DFT results

crystal	space group	functional	remark	ΔH$_{f}$ [eV atom⁻¹]
Y$_{2}$SO$_{6}$	I$\bar{4}$2m, #121	MACE-MPA-0 (machine-learned potential)	-	-2.81
ordered Ta$_{0.5}$Nb$_{0.5}$Rh$_{3}$	P4/mmm, #123	HSE	doubtful: it includes the strain energy of another functional's geometry	-0.76
KGeO	I4/mmm	MACE-MPA-0 (machine-learned potential)	-	-1.00
ScZr$_{2}$Mg$_{2}$	I4/mmm, #139	r²SCAN	-	0.00
In$_{3}$Pt$_{2}$Co	P$\bar{3}$m1, #164	LDA	doubtful: it includes the strain energy of another functional's geometry	-0.15
BiAgTe	C2/c, #15	r²SCAN+SOC	doubtful: it includes the strain energy of another functional's geometry	-0.03
Pd$_{2}$NbZrSi$_{4}$	Pm, #6	GGA-PBEsol	-	-0.53
ordered In$_{0.5}$Ga$_{0.5}$P$_{0.25}$Sb$_{0.75}$	P4mm, #99	PET-OMAD-S (machine-learned potential)	-	0.08
ordered Mg$_{0.5}$Zn$_{0.5}$Te$_{0.125}$S$_{0.125}$Se$_{0.75}$	Cm, #8	MACE-MPA-0 (machine-learned potential)	-	-0.95
Pt3GeS4	Pmm2	GGA-PBEsol	-	-0.10
CaMnF6	Fm-3m	vdW-DF-C09	-	-3.09
CuIr$_{2}$Zr$_{3}$	Cmmm, #65	r²SCAN	-	-0.70